According to DFT (LDA), WRh3 (space group I4/mmm) (remark: doubtful: it includes the strain energy of another functional's geometry) has a ΔE relative to P63/mmc of 51.88 meV/atom.

According to HSE06+D3, ScBr2I (space group C2/m) (-2.4% biaxial strain in the (001) plane) has a distance from iodine to the furthest atom in its first coordination sphere of 2.863 angstrom and an out-of-plane strain ε⊥ for the (001) orientation of 1.203 %.

According to optB88-vdW, SrIr2P2 (space group I4/mmm) has an average DOS within approximately ±0.2 eV of the Fermi level of 0.397 states/eV per atom.

At the DFT-PBEsol level, SrCaZr2O6 (space group P4/mmm) shows an onset of the high-absorption region (α ≥ 10/μm) of 4.285 eV, an optical reflectance for 589 nm light of 14.98 %, an optical constant n at 589 nm of 2.263, an extinction coefficient k at 589 nm of 0.000, an optical constant n at 193 nm of 1.944 and an extinction coefficient k at 193 nm of 1.694.

At the DFT-PBEsol level, Ca2Nb2O7 (space group C2/m) (+2% biaxial strain in the (001) plane) shows a calculated direct band gap of 4.199 eV.

According to HSE12s, YAg (space group Cmcm) has an average DOS within approximately ±0.2 eV of the Fermi level of 0.737 states/eV per atom, a ⟨vF⟩ of 3.520 10⁵ m/s, a GH of 15.93 GPa, a Hill-averaged Young's modulus of 43.95 GPa, a polycrystalline Poisson's ratio ν (Hill average) of 0.380 and a longitudinal acoustic velocity (polycrystalline average) of 3.558 km s⁻¹.

At the DFT-PBEsol level, SrZrF6 (strontium hexafluorozirconate) (space group Fm-3m) (in the SrTiF6 lattice) shows a calculated direct band gap of 7.409 eV.

According to DFT-r2SCAN, Na2Sb2SeS3 (space group R-3m) (remark: doubtful) has a hole effective mass (harmonic mean over directions) of 1.029 m₀.

At the DFT-HSE06 level, AgCu (space group P4/mmm) (under uniaxial strain of -2.25% in the [110] direction) shows an average DOS within approximately ±0.2 eV of the Fermi level of 0.227 states/eV per atom and a ⟨vF⟩ of 14.76 10⁵ m/s.

At the DFT-HSE06 level, Na5CoSeO2 (space group P4/mmm) shows a maximum spin magnetic moment on a single atom of 1.913 μB.

At the vdW-DF2 level, A15 Nb3Ir ((111) plane strained biaxially by -2.4%) shows an average DOS within approximately ±0.2 eV of the Fermi level of 0.747 states/eV per atom.

According to DFT-PBEsol, Ti6Co5Cu (space group Immm) has a magnetic moment per atom of 0.24 Bohr magnetons per atom.